Simulation summary

## GaSnO3 (space group P-31m)
HSE06 results
calculated minimum direct band gap: 2.666 eV
harmonic average of the effective mass of holes over crystal directions: 0.703 mₑ

## Ca4Pt (space group Pm-3m)
HSE06 results
density of states N(E) averaged over approximately E_F ± 0.2 eV: 0.507 states/eV per atom

## Lu2Rh3Ge (space group R-3m)
PBEsol results
single-crystal elastic constant C33: 302.4 GPa
single-crystal elastic constant C44: 41.34 GPa
direction-averaged ω_p: 4.391 eV
intraband plasma frequency ω_p (E ∥ ab): 3.299 eV
ω_p ∥ c: 6.008 eV
orientation-averaged ρλ product: 12.43 10⁻¹⁶ Ω m²

## CsK2TlCl4 (space group P2/m)
B3PW91 results
V/N: 36.0 A^3/atom

## AgZnNO4 (space group I-4)
PBEsol results
remark: doubtful: the cell is unstable against strain in DFT
single-crystal elastic constant C11: 130.9 GPa
single-crystal elastic constant C12: 123.9 GPa
single-crystal elastic constant C13: 85.79 GPa
single-crystal elastic constant C33: 70.24 GPa
single-crystal elastic constant C44: -6.45 GPa

## Cu3VSSe3 (space group R3m)
PET-OMAD-S+D3(BJ) (machine-learned potential) results
remark: without LO-TO splitting
highest Γ-point phonon frequency: 417 cm-1

## Ta3Nb (space group Cmcm)
PBEsol results
remark: without LO-TO splitting
highest Γ-point phonon frequency: 195 cm-1

## LaNbO4 (space group Cmc21)
r2SCAN+rVV10 results
ΔE_f: -3.44 eV per atom

## MnNi2 (space group C2/m)
r2SCAN results
remark: not the ground state; without LO-TO splitting
highest Γ-point phonon frequency: 290 cm-1

## Ca2BiBr (space group R-3m)
optB88-vdW results
Debye temperature Θ_D from the average sound velocity: 184.9 K

## CsYSTe (space group R3m)
r2SCAN results
V/N: 34.0 A^3/atom

## Cs2Rb2Mg3CdP4 (space group Fmm2)
r2SCAN results
static ε_r: 11.1

## CsAgSnCl6 (space group P312), +4.5% shear deformation between [11-20] and [1-100]
r2SCAN results
remark: without LO-TO splitting
highest Γ-point phonon frequency: 297 cm-1

## YLuV2O8 (space group I-4)
HSE06 results
calculated minimum direct band gap: 4.283 eV

## Hf2N2Se (space group P-3m1)
r2SCAN results
remark: without LO-TO splitting
highest Γ-point phonon frequency: 599 cm-1

## Rb3Ag2I5 (space group Immm)
PBEsol results
remark: without LO-TO splitting
highest Γ-point phonon frequency: 133 cm-1